Calculated properties

DFT (r2SCAN) run on rhombohedral ordered In₀.₂Ga₀.₈As₀.₆Sb₀.₄ [R3m], Pb at the Ga position (Pb_Ga) (next to 3 As and 1 Sb), 1 in 12 finished: substitution energy = 1.10 eV
PET-OMat-S (machine-learned potential) run on PtTa2S4Se2, Cl substituting for Se in a sheet, 1 in 10 finished: substitution energy = -0.36 eV
DFT (r2SCAN) run on tetragonal Mg₆LaCu₂ [P4/mmm], Cd at the Mg position (Cd_Mg) (site 2 of 3), 1 in 24 finished: substitution energy = -0.30 eV
PET-MAD-S 1.6 (machine-learned potential) run on trigonal ordered TaW₀.₅Mo₀.₅C₂ [P3m1], Nb at the Ta position (Nb_Ta) (site 1 of 2), 1 in 8 finished: substitution energy = -0.17 eV
DFT (r2SCAN) run on La5Ru2Zn [Fmmm], Ba substituting for La (3-fold site), 1 in 20 finished: substitution energy = 0.66 eV
r2SCAN+rVV10 run on CdMn₂Br₆, Se at the Br position (Se_Br) in a sheet, 1 in 24 finished: substitution energy = 1.99 eV
hybrid DFT (HSE06) run on SnGeO4 [Cmmm], Se substituting for O (next to 2 Ge and 1 Sn), 1 in 16 (remark: doubtful: it includes the strain energy of another functional's geometry) finished: substitution energy = 5.24 eV
MACE-MPA-0 (machine-learned potential) run on rhombohedral Ba₄Ag₂Ga [R3̄m], Cd at the Ag position (Cd_Ag), 1 in 8 finished: substitution energy = -0.12 eV
DFT-PBEsol run on rhombohedral AgInSe₂ [R3̄m], As at the Ag position (As_Ag), 1 in 13 finished: substitution energy = -0.15 eV
DFT (r2SCAN) run on rhombohedral Hf₅S₈ [R3̄m], N at the S position (N_S) (3-fold site), 1 in 16 finished: substitution energy = 0.19 eV
DFT (r2SCAN) run on inverse Heusler Mn2CoGe [F-43m], Zn substituting for Co, 1 in 8 (remark: doubtful) finished: substitution energy = -1.58 eV
DFT (r2SCAN) run on tetragonal SrMgPt₂Zn [I4̄m2], Y at the Sr position (Y_Sr), 1 in 5 finished: substitution energy = -0.46 eV